DFT results

With LAK, we obtain for the zinc blende BePo (1 1 0) surface (6.2 Å thick film) an ionization energy of 5.0 eV.